Simulation summary

Calculations on the reaction O-H* + MoO2Cl2 → O-MoO2Cl* + HCl at a full inhibitor layer of aniline (bound by aniline + OH* → C6H6N* + H2O; 3.4 per nm²), less one molecule per cell, on amorphous SiO₂ with 4.1 OH/nm² (10 Pa gas pressure, 1.45 nm² cell) with transition-state theory on r²SCAN+rVV10 (remark: not checked against measurements; one patch of a glass that a learned potential made; the slab has a lower form; with estimated vibrations) yield a log10 of the net rate per site in s⁻¹, ignoring competing reactions (250 °C) of -3.4, a log10 of the net rate per site in s⁻¹, ignoring competing reactions (400 °C) of -2.7 and a log10 of the net rate per site in s⁻¹, ignoring competing reactions (550 °C) of -2.2.